Simulation summary

Y2TiIr4Ge3 (P-4m2) by r2SCAN → elastic stiffness constant C11 228 GPa, elastic stiffness constant C12 145 GPa, elastic stiffness constant C13 137 GPa, elastic stiffness constant C33 262 GPa, elastic stiffness constant C44 41.1 GPa, elastic stiffness constant C66 85.1 GPa
intermetallic Fe₂Ni₂Pd₃ (C2/m) by r2SCAN → elastic stiffness constant C46 2.3 GPa